When the (11-20) surface of hexagonal RhGe (P63mc, no. 186) (5.6 Å thick) is calculated with LDA (remark: doubtful: it includes the strain energy of another functional's geometry), the surface energy is 0.67 J/m2.

When the (11-20) surface of rhombohedral SnMgN2 (R3m, no. 160) (6.8 Å thick) is calculated with SevenNet-l3i5 (machine-learned potential), the surface energy is 1.30 J/m2.

We ran PET-MAD-S 1.6 (machine-learned potential) on the (100) surface of monoclinic IrRu (C2/m, no. 12) (8.8 Å thick) and found that its surface energy is 2.49 J/m2.

We ran PET-OMat-S (machine-learned potential) on the (010) surface of HfZrO4 (Pmmn) (3.5 Å film) and found that its surface energy is 0.84 J/m2.

We ran GGA-PBEsol on the (100) surface of tetragonal WGeSi (I4mm, no. 107) (4.9 Å thick) and found that its surface energy is 2.42 J/m2.

When the (0001) surface of trigonal Te (P3121, no. 152) (6.0 Å thick) is calculated with GGA-PBE, the surface energy is 0.19 J/m2.

When the (010) surface of alpha-PbO2-type GeO2 (Pbcn) (5.4 Å film) is calculated with WC (remark: doubtful: it includes the strain energy of another functional's geometry), the surface energy is 1.63 J/m2.

We ran GGA-PBE on the (110) surface of zinc-blende CuCl (F-43m) (9.6 Å film) (remark: doubtful: the cells may differ in a second way, such as a distortion that only some of them made, so their differences needn't come from the stated change) and found that its surface energy is -0.03 J/m2.

We ran r2SCAN+rVV10 on the (010) surface of Ag2Ni3Sn2 (Cm) (6.0 Å film) (remark: doubtful: it includes the strain energy of another functional's geometry) and found that its surface energy is 1.35 J/m2.

When the (100) surface of Mn2Fe3 (C2/m) (6.9 Å film) is calculated with MEAM (force field), the surface energy is 1.93 J/m2.

When the (10-10) surface of hexagonal CdS (P63/mmc, no. 194) (9.9 Å thick) is calculated with r²SCAN, the surface energy is 0.58 J/m2.

We ran PET-OMat-S (machine-learned potential) on the (11-20) surface of rhombohedral CrCsS2 (R-3m, no. 166) (7.3 Å thick) and found that its surface energy is 0.23 J/m2.